First-principles data

formula, symmetry, theory, remark, highest optical phonon frequency at Γ [cm-1]
Pd3NiSi8, Cmmm, SevenNet-l3i5 (machine-learned potential), without LO-TO splitting, 326